AuInGeS₄ [I4̄] / MACE-MPA-0+D3(BJ) (machine-learned potential) / bulk modulus: 42 GPa
PdZnIn₄ [P4/mmm] / PET-OMat-S (machine-learned potential) / bulk modulus: 46 GPa
BaLaFe2O5 [P4/mmm] / SevenNet-0 (machine-learned potential) / bulk modulus: 110 GPa
Ti₂Ir₂Zn [P4/mbm] / MACE-MPA-0 (machine-learned potential) / bulk modulus: 135 GPa
Na₄CsH₅ [R3̄m] / PET-MAD-S 1.6 (machine-learned potential) / bulk modulus: 17 GPa
MgCu₂SiS₂Se₂ [C2] / r²SCAN / bulk modulus: 74 GPa
Zr2FeN [P63/mmc] / PET-OMat-S (machine-learned potential) / bulk modulus: 149 GPa
Al₄SbAs₃ [Amm2] / GGA-PBEsol / bulk modulus: 66 GPa
VTaCSe₂ [P3m1] / HSE06+D3(BJ) / bulk modulus: 98 GPa
2H-VTe₂ / r²SCAN+rVV10 / bulk modulus: 33 GPa
BaRhBiO₆ [P3̄1c] / MACE-MPA-0 (machine-learned potential) / bulk modulus: 67 GPa
TiNbRh₆In₄ [Cmmm] / PET-MAD-S 1.6 (machine-learned potential) (remark: doubtful: it relaxed to a cell whose proportions differ from the given one's by over 8%) / bulk modulus: 151 GPa
Pt5AlGe [P4/mmm] / GGA-PBEsol / bulk modulus: 227 GPa
NiTeO [P4/nmm] / PET-OMat-S (machine-learned potential) (remark: doubtful: it relaxed to a cell whose proportions differ from the given one's by over 8%) / bulk modulus: 57 GPa
YLuFe₂In₄ [Amm2] / MACE-MPA-0 (machine-learned potential) / bulk modulus: 71 GPa
Mg₄AgAl₃ [P4/mmm] / HSE06 / bulk modulus: 58 GPa
Y₄Ir₇Pb₆ [Im3̄m], constrained to the Y₄Ir₇Ge₆ lattice / GGA-PBEsol / bulk modulus: 318 GPa
Fe₂CoPt [I4/mmm] / EAM (force field) / bulk modulus: 176 GPa
C₁₆H₂₂Br₆F₂N₂Si [P1̄] / rVV10 / bulk modulus: 14 GPa
Pd3Ag [Cmmm] / CHGNet 0.3.0 (machine-learned potential) / bulk modulus: 134 GPa
RhIn₂ [Fm3̄m] / PET-MAD-S 1.6 (machine-learned potential) / bulk modulus: 102 GPa
Mg2SiSe4 [Fd-3m] / optPBE-vdW / bulk modulus: 59 GPa
PtCo3Al4 [P4/mmm] / PET-OMat-S (machine-learned potential) / bulk modulus: 177 GPa
Pd5PbGe [P4/mmm] / MACE-MPA-0 (machine-learned potential) / bulk modulus: 126 GPa
HfRh₄In₂Si [P4/mmm] / r²SCAN / bulk modulus: 195 GPa
La₂CoAuC [P4/mmm] / r²SCAN / bulk modulus: 101 GPa
Hf₂FeIr₂NiAl₂ [P4̄m2] / PET-OMat-S (machine-learned potential) / bulk modulus: 189 GPa
RbCuSe [P6₃/mmc] / GGA-PBEsol / bulk modulus: 39 GPa
MoCr₄Zn [F4̄3m] / r²SCAN / bulk modulus: 235 GPa
ScPt₃Ge [P4mm] / GGA-PBEsol / bulk modulus: 144 GPa
MgAlBr₆ [Fm3̄m] / MACE-MPA-0 (machine-learned potential) / bulk modulus: 25 GPa
YCu₃B₂ [P6/mmm] / SevenNet-0 (machine-learned potential) / bulk modulus: 188 GPa